{"compound": "aqueous oxidation of the Ge-Si bond of Ge(OH)2-Si on an edge of a ten-atom cage cut from silicon and capped with H, as on a (100) face, with Si elsewhere (a cluster model of SiGe) by peracetic acid", "system": "3 more waters included explicitly, 1 mol dm⁻³ etchant, oxidation proceeds stepwise", "method": "LC-ωPBE-D3(BJ)/SMD//B3LYP-D4", "remark": "this method missed its lab check; the change with temperature is unreliable; ωB97M-V's barriers for Ge and SiGe are far above those from measured etch rates", "log10 of the Eyring rate per bond in s⁻¹ (80 °C, 1 mol/L of etchant)": -3.7}
{"compound": "aqueous oxidation of the Si-P bond of SiH2(OH)-PH2 (a cluster model of phosphorus-doped silicon) by H2O2 with NH3", "system": "3 extra waters included explicitly, relative to the preassociated etchant at 1 M, multistep oxidation path", "method": "ωB97M-V/C-PCM//B3LYP-D4", "remark": "this method missed its lab check; the change with temperature is unreliable", "log10 of the Eyring rate per bond in s⁻¹ (80 °C, 1 mol/L of preassociated etchant)": 3.0}